H penetration into Cu(100), weakest-bound H_ads of 9 per cell (15.4 atoms nm⁻²), starting in the first 2.15 Å below the surface and ending 2.15–4.3 Å below it, both at minimum-energy sites, coadsorbates staying on the surface
functional: r2SCAN+rVV10 on rescaled rev-vdW-DF2 geometries
remark: not checked against measurements; a host atom moved far off its site; metastable, as a structure with another adatom moved lies lower; the saddle leads to a state with another adatom moved
energy barrier for the entire pathway, neglecting zero-point vibrational energy: 0.59 eV

GaF3(01-12), fivefold site, ligand transfer F* + SiHCl(CH3)2 → H* + SiFCl(CH3)2, which hands H to a top Ga atom (originally bonded to 5 F), A = 2.01 nm² per surface cell
functional: rev-vdW-DF2//r2SCAN+rVV10
remark: r2SCAN+rVV10 missed its lab check on barriers; a lower path may exist; a more strongly bound state lies off this path
highest overall barrier between any state and a later state, with the desorption step counted: 0.88 eV